Calculated properties

trigonal Al3In4N7 in P3, #143, nitrogen vacancy by the study of a defect in DD-RSH-CAM (with r²SCAN+rVV10's lattice and size correction) → DD-RSH-CAM energy separation between the deepest anion vacancy level and the nearer band edge 0.50 eV
monoclinic SnGa2ZnN4 in Pc, #7, nitrogen vacancy by the study of a defect in DD-RSH-CAM (with r²SCAN+rVV10's lattice and size correction) → DD-RSH-CAM energy separation between the deepest anion vacancy level and the nearer band edge 0.53 eV
tetragonal ordered In0.5Al0.5N in I-42d, #122, nitrogen vacancy by the study of a defect in DD-RSH-CAM (with r²SCAN+rVV10's lattice and size correction) → DD-RSH-CAM energy separation between the deepest anion vacancy level and the nearer band edge 0.84 eV